LDA on r2SCAN+rVV10 geometries predicts that a free-standing (101) slab of polar orthorhombic (Pca21) Hf₀.₅Zr₀.₅O₂ with 8 cation layers (polar axis c, Hf and Zr in alternate planes, at +1.5% biaxial strain, bare) (remark: not checked against measurements; it may have no barrier to the lower form; only metastable) has a vacuum level at the polarization's positive face minus that at its negative face of -1.50 eV.
r2SCAN+rVV10 gives a free-standing (101) slab of polar orthorhombic (Pca21) ZrO₂ with 6 cation layers (polar axis c, bare) (remark: not checked against measurements; it may have no barrier to the lower form; only metastable) a vacuum level at the polarization's positive face minus that at its negative face of -1.48 eV.
PBEsol on r2SCAN+rVV10 geometries gives a free-standing (011) slab of polar orthorhombic (Pca21) HfO₂ with 8 cation layers (polar axis c, 1×2 cell, with 3 × (F⁻ added on the positive face and O replaced by F on the negative face) per 74 Å² cell) (remark: not checked against measurements; it may have no barrier to the lower form; only metastable) a vacuum level at the polarization's positive face minus that at its negative face of 0.54 eV.